First-principles data

compound & symmetry & method & net magnetic moment [μB/atom] \\
\hline
ordered CrTa0.5Nb0.5C2 & R-3m & r²SCAN+rVV10 & 0.6 \\